optB88-vdW//r2SCAN+rVV10 run on clean ruthenium (0001) surface, (cyclopentadienyl)tris(dimethylamido)hafnium adsorbed on a full inhibitor layer of pyridine (bound by pyridine → pyridine*; 2.5 per nm²), 1.57 nm² surface unit cell (remark: not checked against measurements) finished: molecular adsorption energy, E(surface + molecule) − E(surface) − E(molecule) = -1.08 eV
r2SCAN+rVV10 run on amorphous SiO2 surface with a Si-CH3 density of 4.1 nm⁻², MoOCl4 adsorbed, 1.45 nm² surface unit cell (remark: not checked against measurements; one patch of a glass that a learned potential made; the slab may have a lower form) finished: molecular adsorption energy, E(surface + molecule) − E(surface) − E(molecule) = -0.59 eV
optB88-vdW//r2SCAN+rVV10 run on a-Si3N4 with an areal density of 4.3 per nm² for NH2 and 4.3 per nm² for NH, tricarbonyl(trimethylenemethane)ruthenium adsorbed on a full inhibitor layer of HCOOH (bound by HCOOH + NH2* → CHO2* + NH3; 4.3 per nm²), less one molecule per cell,, 1.16 nm² surface unit cell (remark: not checked against measurements; one patch of a glass that a learned potential made; the slab has a lower form) finished: molecular adsorption energy, E(surface + molecule) − E(surface) − E(molecule) = -0.79 eV